Calculated properties

Crystal & Space group & Method & Result \\
\hline
PdPaBr$_{6}$ & C2/m & r2SCAN+rVV10 shifted to the HSE06 gap & absorption coefficient at 589 nm from direct transitions 29 per μm \\
Cu$_{2}$C$_{2}$N$_{3}$H$_{2}$Br$_{2}$ & C2/c & r2SCAN shifted to the HSE06 gap & absorption coefficient at 589 nm from direct transitions 35 per μm; ideal PCE at 0.5 μm absorber thickness (direct transitions only) 27.3 % \\
Ra$_{2}$YbRuO$_{6}$ & Fm$\bar{3}$m & r2SCAN shifted to the HSE06 gap & absorption coefficient at 589 nm from direct transitions 0.00 per μm; ideal PCE at 0.5 μm absorber thickness (direct transitions only) 16.3 % \\
AuSO4 & P-1 & r2SCAN+rVV10 shifted to the HSE06 gap & absorption coefficient at 589 nm from direct transitions 13 per μm \\